An In atom (neighbours O at 2.05, 2.09, 2.13, 2.16 and 2.26 Å; nearest metal Ga at 3.25 Å; 4.47 Å from the defect) at an O vacancy (charge +1; the missing O was bonded to 2 In and 1 Ga; nearest metals Ga at 1.9 Å, In at 1.9 Å, In at 2.5 Å, Zn at 3.2 Å and In at 3.5 Å) in low-density amorphous InGaZnO4 (5.53 g/cm³) was studied in LAK on r²SCAN geometries (remark: a learned potential made the glass; this form is never the stable one in HSE06), where its l = 0 component of the spin population in the atom's PAW augmentation sphere equals 0.002 electrons, its spin-up minus spin-down p occupancy of the atom's PAW sphere equals 0.003 electrons and its local d spin magnetization in the PAW sphere equals 0.001 electrons.